With r²SCAN, we obtain for YAu₂Al₃ (C2/m) a Bader partial charge averaged over Y sites of 1.77 e, a Bader partial charge averaged over Au sites of -3.09 e and a Bader partial charge averaged over Al sites of 1.47 e. Calculations on BaSr2Pt9 (R-3m) with r²SCAN yield a Bader partial charge averaged over Ba sites of 1.33 e, a Bader partial charge averaged over Sr sites of 1.40 e and a Bader partial charge averaged over Pt sites of -0.46 e. Calculations on AgBi₃O₂(PO₄)₂ (P1) with r²SCAN yield a Bader partial charge averaged over Ag sites of 0.71 e, a Bader partial charge averaged over Bi sites of 2.05 e, a Bader partial charge averaged over P sites of 3.86 e and a Bader partial charge averaged over O sites of -1.46 e. Calculations on CaCu₄Al₆ (P-6m2) with r²SCAN yield a Bader partial charge averaged over Ca sites of 1.36 e, a Bader partial charge averaged over Cu sites of -2.22 e and a Bader partial charge averaged over Al sites of 1.25 e. Calculations on AgInSn (Cm) with r²SCAN yield a Bader partial charge averaged over Ag sites of -0.41 e, a Bader partial charge averaged over In sites of 0.30 e and a Bader partial charge averaged over Sn sites of 0.11 e. Calculations on SrAgSb (P6₃/mmc) with r2SCAN+rVV10 yield a Bader partial charge averaged over Sr sites of 1.44 e, a Bader partial charge averaged over Ag sites of -0.39 e and a Bader partial charge averaged over Sb sites of -1.05 e. With r2SCAN+rVV10, we obtain for TeSe₂ (R-3m) a Bader partial charge averaged over Te sites of 0.90 e and a Bader partial charge averaged over Se sites of -0.45 e. With r²SCAN, we obtain for EuMoO4F (P21/c) a Bader partial charge averaged over Eu sites of 2.26 e, a Bader partial charge averaged over Mo sites of 2.77 e, a Bader partial charge averaged over O sites of -1.06 e and a Bader partial charge averaged over F sites of -0.78 e. With r²SCAN, we obtain for MnIr₄CuGa₂ (P4/mmm) a Bader partial charge averaged over Mn sites of 1.00 e, a Bader partial charge averaged over Ir sites of -0.75 e, a Bader partial charge averaged over Cu sites of 0.34 e and a Bader partial charge averaged over Ga sites of 0.84 e. With r2SCAN+rVV10, we obtain for La4GeSiSe2 (Imma) a Bader partial charge averaged over La sites of 1.60 e, a Bader partial charge averaged over Ge sites of -1.81 e, a Bader partial charge averaged over Si sites of -1.83 e and a Bader partial charge averaged over Se sites of -1.37 e. With r²SCAN, we obtain for NbMoRhPt (Pmmm) a Bader partial charge averaged over Nb sites of 1.27 e, a Bader partial charge averaged over Mo sites of 0.57 e, a Bader partial charge averaged over Rh sites of -0.65 e and a Bader partial charge averaged over Pt sites of -1.19 e. With r2SCAN+rVV10, we obtain for C₉H₁₀N₂O₄ (P-1) a Bader partial charge averaged over C sites of 0.31 e, a Bader partial charge averaged over H sites of 0.16 e, a Bader partial charge averaged over O sites of -0.88 e and a Bader partial charge averaged over N sites of -0.48 e. Calculations on Nb₄Ga₂N (Pbam) with r²SCAN yield a Bader partial charge averaged over Nb sites of 0.78 e, a Bader partial charge averaged over Ga sites of -0.69 e and a Bader partial charge averaged over N sites of -1.76 e. With r²SCAN, we obtain for Sc₃Pd₂Ge₄ (C2/m) a Bader partial charge averaged over Sc sites of 1.57 e, a Bader partial charge averaged over Pd sites of -0.80 e and a Bader partial charge averaged over Ge sites of -0.77 e. With r2SCAN+rVV10, we obtain for Pa₂PI₂ (P-3m1) a Bader partial charge averaged over Pa sites of 1.60 e, a Bader partial charge averaged over P sites of -1.99 e and a Bader partial charge averaged over I sites of -0.61 e. Calculations on Sr₂CuRhO₅ (Cmc2₁) with r2SCAN+U yield a Bader partial charge averaged over Sr sites of 1.60 e, a Bader partial charge averaged over Cu sites of 1.07 e, a Bader partial charge averaged over Rh sites of 1.48 e and a Bader partial charge averaged over O sites of -1.15 e.